| Compound | Symmetry | System | Functional | Remark | Surface formation energy [J m⁻²] |
|---|---|---|---|---|---|
| tetragonal YBa₂Cu₃O₆(101) | - | film 7.4 angstroms in thickness | PW91 | doubtful: it includes the strain energy of another functional's geometry | 0.82 |
| AgIn(11-20) | P-6m2, hexagonal | film 4.8 angstroms in thickness | DFT-PBEsol | - | 0.73 |